{"formula": "gaseous AsI", "case": "name: arsenic monoiodide", "xc": "binary-encounter-Bethe (BEB) theory on Hartree-Fock orbitals with an ωB97M-V threshold", "remark": "not checked against measurements", "ionization rate constant K_iz for Maxwellian electrons at T_e = 2 eV [m³/s]": 7.2e-16, "ionization rate constant K_iz for Maxwellian electrons at T_e = 3 eV [m³/s]": 4.5e-15, "ionization rate constant K_iz for Maxwellian electrons at T_e = 5 eV [m³/s]": 2.3e-14, "ionization rate constant K_iz for Maxwellian electrons at T_e = 10 eV [m³/s]": 9.3e-14}
{"formula": "gaseous Ge(OH)4", "case": "name: tetrahydroxygermane", "xc": "binary-encounter-Bethe (BEB) theory on Hartree-Fock orbitals with an ωB97M-V threshold", "remark": "not checked against measurements", "ionization rate constant K_iz for Maxwellian electrons at T_e = 2 eV [m³/s]": 6.7e-17, "ionization rate constant K_iz for Maxwellian electrons at T_e = 3 eV [m³/s]": 8.1e-16, "ionization rate constant K_iz for Maxwellian electrons at T_e = 5 eV [m³/s]": 7.3e-15, "ionization rate constant K_iz for Maxwellian electrons at T_e = 10 eV [m³/s]": 4.9e-14}
{"formula": "gaseous Zr(SiH3)Cl3", "case": "name: trichloro(silyl)zirconium", "xc": "binary-encounter-Bethe (BEB) theory on Hartree-Fock orbitals with an ωB97M-V threshold", "remark": "not checked against measurements; Hartree-Fock's electronic state may differ from DFT's", "ionization rate constant K_iz for Maxwellian electrons at T_e = 2 eV [m³/s]": 3.3e-16, "ionization rate constant K_iz for Maxwellian electrons at T_e = 3 eV [m³/s]": 3.1e-15, "ionization rate constant K_iz for Maxwellian electrons at T_e = 5 eV [m³/s]": 2.2e-14, "ionization rate constant K_iz for Maxwellian electrons at T_e = 10 eV [m³/s]": 1.2e-13}
{"formula": "gaseous Cu(OMe)2", "case": "name: dimethoxocopper", "xc": "binary-encounter-Bethe (BEB) theory on Hartree-Fock orbitals with an ωB97M-V threshold", "remark": "not checked against measurements; its ionization threshold is unsure; Hartree-Fock's electronic state may differ from DFT's", "ionization rate constant K_iz for Maxwellian electrons at T_e = 2 eV [m³/s]": 2.4e-16, "ionization rate constant K_iz for Maxwellian electrons at T_e = 3 eV [m³/s]": 1.9e-15, "ionization rate constant K_iz for Maxwellian electrons at T_e = 5 eV [m³/s]": 1.2e-14, "ionization rate constant K_iz for Maxwellian electrons at T_e = 10 eV [m³/s]": 6.9e-14}
{"formula": "gaseous Ni(vtms)(CO)2", "case": "name: dicarbonyl(vinyltrimethylsilane)nickel", "xc": "binary-encounter-Bethe (BEB) theory on Hartree-Fock orbitals with an ωB97M-V threshold", "remark": "not checked against measurements; its ionization threshold is unsure; Hartree-Fock's electronic state may differ from DFT's", "ionization rate constant K_iz for Maxwellian electrons at T_e = 2 eV [m³/s]": 4.6e-16, "ionization rate constant K_iz for Maxwellian electrons at T_e = 3 eV [m³/s]": 3.6e-15, "ionization rate constant K_iz for Maxwellian electrons at T_e = 5 eV [m³/s]": 2.4e-14, "ionization rate constant K_iz for Maxwellian electrons at T_e = 10 eV [m³/s]": 1.4e-13}
{"formula": "gaseous MoCl(NCMe)2", "case": "name: bis(acetonitrile)chloromolybdenum", "xc": "binary-encounter-Bethe (BEB) theory on Hartree-Fock orbitals with an ωB97M-V threshold", "remark": "not checked against measurements; Hartree-Fock's electronic state may differ from DFT's", "ionization rate constant K_iz for Maxwellian electrons at T_e = 2 eV [m³/s]": 1.7e-15, "ionization rate constant K_iz for Maxwellian electrons at T_e = 3 eV [m³/s]": 8.7e-15, "ionization rate constant K_iz for Maxwellian electrons at T_e = 5 eV [m³/s]": 4.1e-14, "ionization rate constant K_iz for Maxwellian electrons at T_e = 10 eV [m³/s]": 1.7e-13}
{"formula": "gaseous SiF3(NHMe)", "case": "name: trifluoro(methylamino)silane", "xc": "binary-encounter-Bethe (BEB) theory on Hartree-Fock orbitals with an ωB97M-V threshold", "remark": "not checked against measurements", "ionization rate constant K_iz for Maxwellian electrons at T_e = 2 eV [m³/s]": 9.1e-17, "ionization rate constant K_iz for Maxwellian electrons at T_e = 3 eV [m³/s]": 8.3e-16, "ionization rate constant K_iz for Maxwellian electrons at T_e = 5 eV [m³/s]": 6.6e-15, "ionization rate constant K_iz for Maxwellian electrons at T_e = 10 eV [m³/s]": 4.4e-14}
{"formula": "gaseous TiBr3", "case": "name: titanium tribromide", "xc": "binary-encounter-Bethe (BEB) theory on Hartree-Fock orbitals with an ωB97M-V threshold", "remark": "not checked against measurements; its ionization threshold is unsure; Hartree-Fock's electronic state may differ from DFT's", "ionization rate constant K_iz for Maxwellian electrons at T_e = 2 eV [m³/s]": 3.9e-16, "ionization rate constant K_iz for Maxwellian electrons at T_e = 3 eV [m³/s]": 3.4e-15, "ionization rate constant K_iz for Maxwellian electrons at T_e = 5 eV [m³/s]": 2.3e-14, "ionization rate constant K_iz for Maxwellian electrons at T_e = 10 eV [m³/s]": 1.1e-13}
{"formula": "gaseous SiCl3(StBu)", "case": "name: (tert-butanethiolato)trichlorosilane", "xc": "binary-encounter-Bethe (BEB) theory on Hartree-Fock orbitals with an ωB97M-V threshold", "remark": "not checked against measurements", "ionization rate constant K_iz for Maxwellian electrons at T_e = 2 eV [m³/s]": 4.3e-16, "ionization rate constant K_iz for Maxwellian electrons at T_e = 3 eV [m³/s]": 3.9e-15, "ionization rate constant K_iz for Maxwellian electrons at T_e = 5 eV [m³/s]": 2.9e-14, "ionization rate constant K_iz for Maxwellian electrons at T_e = 10 eV [m³/s]": 1.6e-13}
{"formula": "gaseous AsH(NHMe)2", "case": "name: bis(methylamino)arsine", "xc": "binary-encounter-Bethe (BEB) theory on Hartree-Fock orbitals with an ωB97M-V threshold", "remark": "not checked against measurements", "ionization rate constant K_iz for Maxwellian electrons at T_e = 2 eV [m³/s]": 4.9e-16, "ionization rate constant K_iz for Maxwellian electrons at T_e = 3 eV [m³/s]": 3.5e-15, "ionization rate constant K_iz for Maxwellian electrons at T_e = 5 eV [m³/s]": 2e-14, "ionization rate constant K_iz for Maxwellian electrons at T_e = 10 eV [m³/s]": 1e-13}
{"formula": "gaseous HfCl3(O2CH)", "case": "name: trichloro(formato)hafnium", "xc": "binary-encounter-Bethe (BEB) theory on Hartree-Fock orbitals with an ωB97M-V threshold", "remark": "not checked against measurements; Hartree-Fock's electronic state may differ from DFT's", "ionization rate constant K_iz for Maxwellian electrons at T_e = 2 eV [m³/s]": 1.7e-16, "ionization rate constant K_iz for Maxwellian electrons at T_e = 3 eV [m³/s]": 2e-15, "ionization rate constant K_iz for Maxwellian electrons at T_e = 5 eV [m³/s]": 1.6e-14, "ionization rate constant K_iz for Maxwellian electrons at T_e = 10 eV [m³/s]": 9.8e-14}
{"formula": "gaseous RuCpMe(CO)", "case": "name: carbonyl(cyclopentadienyl)(methyl)ruthenium", "xc": "binary-encounter-Bethe (BEB) theory on Hartree-Fock orbitals with an ωB97M-V threshold", "remark": "not checked against measurements; Hartree-Fock's electronic state may differ from DFT's", "ionization rate constant K_iz for Maxwellian electrons at T_e = 2 eV [m³/s]": 9e-16, "ionization rate constant K_iz for Maxwellian electrons at T_e = 3 eV [m³/s]": 5.6e-15, "ionization rate constant K_iz for Maxwellian electrons at T_e = 5 eV [m³/s]": 3.1e-14, "ionization rate constant K_iz for Maxwellian electrons at T_e = 10 eV [m³/s]": 1.5e-13}